When a C atom occupying a N lattice site (site 1 of 2) in triclinic Zr4N3 (P-1, No. 2) (on 1 of 12 sublattice sites) is calculated with r2SCAN meta-GGA, the energy of substitution is 1.58 eV.
When the (100) face of monoclinic Fe2Pd8Al (C2/m, No. 12) (19.8-Å-thick slab) is calculated with GAM (remark: doubtful: it includes the strain energy of another functional's geometry), the surface energy is 1.59 J m⁻².
We ran DFT (PBEsol) on a Si atom occupying an Al lattice site (14-fold site) in tetragonal ScTiCu4Al2 (P4/mmm, No. 123) (on 1 of 8 sublattice sites) and found that its near-Fermi-level density of states (DOS, window half-width ≈ 0.4 eV) is 0.317 states/eV per atom.
When a neutral vacant In site in tetragonal MnAu5In (P4/mmm, No. 123) (28-atom simulation cell) is calculated with SOGGA (remark: doubtful), the spin polarisation in the vicinity of the Fermi level is -22.75 %.
We ran MACE-MPA-0 (machine-learned potential) on the (110) face of tetragonal HfZr3VN5 (I4mm, No. 107) (6.7-Å-thick slab) (remark: not the ground state) and found that its surface energy is 1.30 J m⁻².
We ran DFT (PBEsol) on a Mn atom occupying a Nb lattice site in tetragonal NbCoAl (I4mm, No. 107) (on 1 of 9 sublattice sites) and found that its energy of substitution is 0.45 eV.
We ran r2SCAN+rVV10 on the (110) surface of Ni5As2 (Ibam) (10.3 Å film) and found that its near-Fermi-level density of states (DOS, window half-width ≈ 0.2 eV) is 0.669 states/eV per atom.
We ran PBEsol+DMFT on the (110) face of Heusler MnCu2In (8.6-Å-thick slab) and found that its highest long-lived on-site d-electron moment in the paramagnetic (PM) phase is 3.913 μB and its maximum equal-time d-shell moment is 3.979 μB.
We ran SOGGA on a Pb atom occupying an In lattice site in tetragonal TiAuIn2 (P4/mmm, No. 123) (on 1 of 16 sublattice sites) (remark: doubtful: it includes the strain energy of another functional's geometry) and found that its energy of substitution is 0.69 eV.
When Bi substituting for Mn in CaMnC2O6 (R-3) (1 in 4) is calculated with DFT (PBEsol) (remark: doubtful: two programs disagree under PBEsol), the total magnetization of the cell is 14 μB.
When the (010) surface of W7Ag (Cmmm) (11.1 Å film) is calculated with r2SCAN meta-GGA, the ⟨dNN⟩ is 2.678 Å, the slab thickness between the outermost nuclei is 9.215 Å and the shortest nearest-neighbor distance is 2.580 Å.
When the (001) face of orthorhombic La2PdAs (Cmcm, No. 63) (4.4-Å-thick slab) is calculated with r2SCAN meta-GGA, the ⟨dNN⟩ is 2.836 Å, the slab thickness between the outermost nuclei is 2.334 Å and the shortest nearest-neighbor distance is 2.793 Å.
When the (11-20) face of rhombohedral CdHgO2 (R-3m, No. 166) (7.0-Å-thick slab) is calculated with SOGGA, the surface energy is 0.49 J m⁻².
We ran vdW-DF3-opt2 on the (11-20) face of trigonal Y3AuZn2 (P-3m1, No. 164) (12.5-Å-thick slab) and found that its near-Fermi-level density of states (DOS, window half-width ≈ 0.2 eV) is 0.892 states/eV per atom.
We ran HLE16 on a sheet of PdGeS3 (Cmc21) (3 layers) (remark: doubtful: the cell may not be fully relaxed) and found that its E_vac − E_CBM is 6.41 eV.
We ran HSE06 hybrid DFT on monoclinic Ba2CaPbSe4 (P2/m, No. 10) (remark: doubtful) and found that its electron effective mass m* is 0.44 m_e.
We ran HSE06 hybrid DFT on a Lu atom occupying a vanadium lattice site in A15 V3Ge (on 1 of 24 sublattice sites) and found that its near-Fermi-level density of states (DOS, window half-width ≈ 0.4 eV) is 0.690 states/eV per atom.
When monoclinic TiSnS2Se2 (C2/m, No. 12) is calculated with r2SCAN+D3(BJ), the near-Fermi-level density of states (DOS, window half-width ≈ 0.4 eV) is 0.250 states/eV per atom.
We ran r2SCAN+rVV10 on a Mn atom occupying a Mg lattice site in hexagonal MgYAu2 (P63/mmc, No. 194) (on 1 of 8 sublattice sites) and found that its energy of substitution is 0.57 eV.
We ran DFT (PBEsol) on the (010) face of monoclinic Sr2UCu2S5 (C2/m, No. 12) (3.9-Å-thick slab) and found that its magnetic moment per atom is 0.20 μ_B/atom.
When a neutral Ti-on-Ru antisite defect (next to 8 Ru and 4 Ti) in tetragonal TiNbRu6 (P4/mmm, No. 123) (32-atom supercell, elemental reference states) is calculated with MS1 (remark: doubtful: it includes the strain energy of another functional's geometry), the formation energy E_f is -0.75 eV.
We ran r2SCAN meta-GGA on rhombohedral Hg3ZnSe2Te2 (R3m, No. 160) and found that its lattice constant a is 4.418 Å and its lattice parameter c is 43.66 Å.
When a neutral Ti vacancy (site 1 of 2) in ZrTi3Pd12 (P4/mmm) (32-atom cell) is calculated with DFT (PBEsol), the near-Fermi-level density of states (DOS, window half-width ≈ 0.4 eV) is 0.446 states/eV per atom.
When a Sn atom occupying an Ir lattice site in cubic Nb3Ir (Pm-3n, No. 223) (on 1 of 8 sublattice sites) is calculated with HSE06 hybrid DFT, the near-Fermi-level density of states (DOS, window half-width ≈ 0.4 eV) is 0.576 states/eV per atom.
We ran DFT (PBEsol) on the (11-20) face of rhombohedral MgAgCl3 (R-3, No. 148) (13.0-Å-thick slab) and found that its ionization energy is 6.94 eV.
We ran r2SCAN meta-GGA on the (010) face of orthorhombic Hf2Nb2CN2 (Imm2, No. 44) (11.2-Å-thick slab) and found that its computed band-gap energy is 0.00 eV.
When the (10-11) surface of Pt2Au3 (R-3m) (7.3 Å film) is calculated with DFT (PBEsol), the near-Fermi-level density of states (DOS, window half-width ≈ 0.2 eV) is 0.744 states/eV per atom.
We ran mBEEF on Zr2NiIr3 (R-3m) and found that its heat of formation is -0.77 eV per atom.
When CaCo2SiGe (I4mm) is calculated with DFT (PBEsol), the elastic stiffness c33 is 173.9 GPa, the elastic stiffness c44 is 82.19 GPa and the Voigt-Reuss-Hill Poisson ratio ν_VRH is 0.228.
When a (11-20)-oriented film of LaAuAs (roughly 9 angstroms thick, using the ordered phase's crystallographic axes, outermost gold atoms replaced by copper) is calculated with HISS, the computed band-gap energy is 0.00 eV.
We ran HSE06 hybrid DFT on monoclinic TaW4Mo (P21/m, No. 11) and found that its near-Fermi-level density of states (DOS, window half-width ≈ 0.4 eV) is 0.314 states/eV per atom.
We ran r2SCAN meta-GGA on Zn2OSe (I-42d) and found that its lattice constant a is 5.097 Å and its lattice parameter c is 10.15 Å.